Simulation summary

r2SCAN on HSE06 geometries gives the C–Si complex ($\mathrm{C_{O}}$–$\mathrm{Si_{Hf}}$) in ordered Hf$_{0.5}$Zr$_{0.5}$O$_{2}$ in Pc (polar orthorhombic phase, Hf and Zr in alternate (001) planes, charge -1, spin 1/2, on the O site with 2 Hf and 2 Zr at a mean 2.19 Å, about C1 symmetry, nucleus: C with 1 Si at 1.87 Å, 2 Zr at 2.33 to 2.44 Å and 1 Hf at 2.35 Å, part of the defect and with the most spin) (remark: this charge is never the stable one) a Voronoi spin population of the atom of 0.699 electrons. r2SCAN+rVV10 predicts that a normal Ga-O bond in the near-interface region of SiO$_{2}$ on the polar faces of GaN (0.0 Å into the GaN from interface 1, the Ga face, (0001), of GaN against SiO2, total charge 0, reaction: among the atoms of Ga-O + HF, a step that breaks Ga-O, Ga-F and O-H and forms Ga-F, Ga-O and O-H) (remark: one path at one site in one model; may include a change elsewhere in the stack; not checked against measurements) has a ΔE$_{rxn}$ of -0.65 eV. r2SCAN+rVV10 predicts that the band of the antisymmetric Hf-N stretch of N bonded to two C and Hf (mixed with the N-C stretch of CH2 bonded to C and N; rock of CH3 bonded to N; one mode per cell) at the reacting site after the step O-H* + Hf(NEtMe)4 → O-Hf(NEtMe)3* + HNEtMe on Ge(100)-(2×1) with 0.5 ML OH and 0.5 ML H (one of each on every dimer, OH all on one side of the row) (cell area 1.3 nm²) (remark: the product may have lower forms) has a harmonic frequency of 516 1/cm and a harmonic wavenumber after deuteration (H → D) of 459 1/cm. harmonic transition-state theory on RPBE//rev-vdW-DF2 gives the reaction Mo(CH2CHCH2)Cp(CO)2* → Mo(cyclo[CCHCHCHCH])(CH2CHCH2)(CO)2* + H* on Mo(321) precovered with 10.8 H per nm² (surface cell area 1.67 nm²) (remark: the barrier may be too high, as the path starts above the reactants' lowest state; the barrier may be too low, as DFT didn't follow the whole path; may be too fast, as any rise to the separated fragments isn't counted) a log10 of the reactive sticking coefficient at 300 °C, neglecting site blocking by the layer of -14.9. G0W0@ωB97X-D3(BJ)//ωB97X-D3(BJ) gives gaseous AlCl3(OH2) (name: aquatrichloroaluminium) a BE of occupied level 1 (levels counted from the highest, degeneracies grouped) of 11.4 eV. RPBE gives a single Mo adatom at an A step (with a square microfacet) of fcc Co(111) (remark: the same calculation in r2SCAN+rVV10 missed its lab check on metal adatoms; the adatom is metastable, as it's lower once it enters or rearranges the surface; functionals disagree on its spin) an adatom binding energy at the foot of the step, relative to the free atom (negative if bound) of -4.196 eV. r2SCAN predicts that a suspended (010)-oriented film, 3 nm in thickness, of NiSi in Pnma (18 atomic planes, ordered array of 3.5 N adatoms per nm² on the upper surface, at 300 K, current flow in the [001] direction) (remark: not checked against measurements) has a conductance per unit width in the ballistic limit (Fermi energy shifted by -0.2 eV) of 13.3 G₀/nm, a conductance per unit width in the ballistic limit (Fermi energy shifted by -0.1 eV) of 13.8 G₀/nm, a conductance per unit width in the ballistic limit (Fermi energy shifted by +0.1 eV) of 13.9 G₀/nm and a conductance per unit width in the ballistic limit (Fermi energy shifted by +0.2 eV) of 14.3 G₀/nm. HSE06+D3(BJ) gives the F-decorated V_S near the interface between amorphous HfO$_{2}$ and monolayer MoS$_{2}$ (distance to interface 1 = 1.5 Å, in 1L-MoS$_{2}$) (remark: one site in one model) a net magnetic moment (spin only) in charge state 0 of 1 μ_B, a d(F–Mo), shortest bond of the F atom, q = 0 of 2.129 Å, an intrinsic atomic orbital charge, F atom, q = 0 of -0.52 e and a largest local magnetic moment by Hirshfeld analysis, on Mo, charge state 0 of 0.79 μ_B. r2SCAN on HSE06 geometries predicts that F on O's site next to Y on Hf's site in HfO2 in Pca21 (charge +1, spin 1/2, on the O site with 3 Hf at a mean 2.10 Å, about C1 symmetry, nucleus: O with 3 Hf at 2.04 to 2.28 Å, 2.39 Å from the atom with the most spin) (remark: the electron may be partly the host's own; in a test radical the isotropic part was over 25% off the all-electron value) has a ¹⁷O hyperfine coupling (A$_{xx}$ + A$_{yy}$ + A$_{zz}$)/3 of -44.4 MHz and a ¹⁷O anisotropic HFCC A$_{aniso}$ (A∥ = A$_{iso}$ + 2A_aniso) of -43.4 MHz. ωB97M-V//ωB97X-D3(BJ) gives the post-reaction complex of the ligand exchange Si(CH$_{3}$)(OCH$_{3}$)$_{3}$ + Al(CH$_{3}$)$_{3}$ → Si(CH$_{3}$)$_{2}$(OCH$_{3}$)$_{2}$ + Al(CH$_{3}$O)(CH$_{3}$)$_{2}$ in the gas phase (2S+1 = 1) (remark: not checked against measurements) a H(298 K) − ΣH(free reactants, 298 K) of -120.5 kJ/mol. LC-ωPBE-D3(BJ)/SMD//B3LYP-D4 predicts that aqueous acid attack by H$_{3}$O⁺ on cluster-modeled MoO$_{3}$ (MoO$_{2}$(OH)-OMoO$_{2}$OH) with hydrolytic Mo-O bond rupture (6 extra explicit H2O, [etchant] = 1 M, hydrolysis pathway) (remark: this method missed its lab check; the metal has fewer neighbors than in many solids, so may react far more easily than its film; the metal may hold too few waters; ωB97M-V's barriers on metals are below measured ones; forms with a further bridge, which can be much lower, were left out) has an effective activation Gibbs energy at 25 °C (maximum rise above the lowest preceding minimum, reactants included) of 36.5 kJ/mol and a log10 of the per-bond transition state theory rate in s⁻¹ at 25 °C in 1 M etchant of 6.4. HSE06 gives Zr on C's site in C in Fd-3m (charge -1, spin 1/2, about D2d symmetry, nucleus: C with 4 C at 1.48 to 1.57 Å, 2.61 Å from the atom with the most spin, mean of 8 alike) a carbon-13 contact hyperfine coupling of 52.3 MHz, a dipolar part of the ¹³C hyperfine interaction, (A∥ − A$_{iso}$)/2 of 1.04 MHz, a Voronoi spin population of the atom of 0.016 electrons, a s-orbital spin population in the atom's PAW sphere of 0.007 electrons and a p-projected spin magnetization within the atom's PAW sphere of 0.005 electrons. r2SCAN+rVV10 gives rock salt GaN with Ca on 16.7% of the cation sites and Sn on 16.7% of the cation sites (stress-free, one quasi-random Ga32Ca8Sn8N48 cell) an average effective coordination number of Ga of 4.1, a d$_{mean}$(Ga), bond length of 2.019 Å, an average effective coordination number of Sn of 5.6, a d$_{mean}$(Sn), bond length of 2.193 Å, an average effective coordination number of Ca of 5.6 and a d$_{mean}$(Ca), bond length of 2.412 Å. HISS gives oxygen-vacancy–fluorine complex near the interface of an amorphous Al$_{2}$O$_{3}$ film on amorphous In$_{3}$GaZn$_{2}$O$_{8}$ (6.7 Å deep in a-In$_{3}$GaZn$_{2}$O$_{8}$, measured from interface 2) (remark: one site in one model; the defect moves or rebonds away from this site; a lower structure may be missing; includes a wider rearrangement of the stack; its depth differs with its charge; not checked against measurements) an energy required to remove the F atom to a free atom, with the Fermi level at the VBM of amorphous In$_{3}$GaZn$_{2}$O$_{8}$ of 1.41 eV, a fluorine binding energy (positive when bound, relative to the free atom) for a midgap Fermi level in amorphous In$_{3}$GaZn$_{2}$O$_{8}$ of 3.00 eV and an energy required to remove the F atom to a free atom, with the Fermi level at the CBM of amorphous In$_{3}$GaZn$_{2}$O$_{8}$ of 4.59 eV. r2SCAN predicts that an O atom (bonded to 3 In; to 4 In without the defect; 1.80 Å from the defect) at interstitial H (charge -1; as a hydroxyl; nearest metals In at 2.6 Å, In at 2.6 Å, In at 2.8 Å, In at 2.9 Å and Zn at 2.9 Å) in a-In–Ga–Zn–O with cation ratio In:Ga:Zn = 10:1:1 (remark: such values missed their lab check; a learned potential made the glass; metals trap two of the electrons, and in HSE06 such forms are almost never as stable as charge +1; includes a lasting rearrangement of the glass) has a ¹⁷O C_Q of 3.22 MHz and an asymmetry parameter η of the electric field gradient tensor of 0.62. LDA predicts that perovskite SrZrO$_{3}$ with 1 Sr replaced by Mg in a supercell of 8 formula units (zero-stress geometry, space group Pm, pseudocubic axes labelled so that a ≤ b ≤ c) (remark: the same calculation in r2SCAN+rVV10 missed its lab check) has a soft phonon frequency for polarization along a of 99 1/cm, a soft-mode frequency ω$_{s}$ in the b direction of 217 1/cm, a soft phonon frequency for polarization along c of 229 1/cm, a proportion of the ionic dielectric response along a arising from the soft phonon of 0.12, a soft-mode share of the b-axis lattice permittivity of 0.28 and a proportion of the ionic dielectric response along c arising from the soft phonon of 0.12.